First-principles data

## monoclinic Ga$_{2}$O$_{3}$, defect pair of a Ga monovacancy and a substitutional Ca impurity at the Ga site (V$_{\mathrm{Ga}}$–Ca$_{\mathrm{Ga}}$), on Ga bonded to 4 O at 1.84 Å on average and Ga bonded to 6 O at 2.00 Å on average, magnetization 1 μB per cell at charge -1 and 0 μB per cell at charge -2
HSE06 hybrid DFT results
remark: one charge is never the lowest (negative U); such energies were too low in their lab check
optical ionization energy (vertical) for electron detrapping from charge -2: 3.30 eV

## monoclinic HfO$_{2}$ (#14), defect pair of a Cu interstitial and a substitutional La impurity at the Hf site (Cu$_{\mathrm{i}}$–La$_{\mathrm{Hf}}$), net spin moment: 0 μB for charge +2, 1 μB for charge +1, metastable defect configuration for charge +1
HSE06 hybrid DFT results
remark: the host also self-traps holes; such energies were too low in their lab check
optical ionization energy (vertical) for hole detrapping from charge +2: 2.09 eV